Calculated properties

crystal & space group & system & functional & remark & absolute Seebeck coefficient S(T = 600 K) at doping level N = 1e+18 cm⁻³ [uV/K] & absolute Seebeck coefficient S(T = 600 K) at doping level N = 1e+19 cm⁻³ [uV/K] & absolute Seebeck coefficient S(T = 600 K) at doping level N = 1e+20 cm⁻³ [uV/K] & absolute Seebeck coefficient S(T = 600 K) at doping level N = 1e+21 cm⁻³ [uV/K] \\
\hline
Hg₂GeSe₄ & I4̄ & holes & r2SCAN + SOC & The undoped crystal's own electrons and holes change the coefficient by 10 μV/K or more up to 10¹⁹ per cm³ at 900 K, and the second set's often at heavier doping and lower temperature too. Those values hang on the gap, and on giving electrons and holes the same relaxation time. r2SCAN usually makes a gap too narrow. HSE06 gives these bands a gap of 1.14 eV & 618 & 425 & 244 & 119 \\